First-principles data

formula  symmetry  case  theory  energy relative to the unstrained cell [meV/atom]  mean in-plane stress, positive in tension [GPa]
BaSrHf2O6  P4/mmm  +1.5% biaxial strain in the (110) plane  DFT-PBEsol  6.248  4.855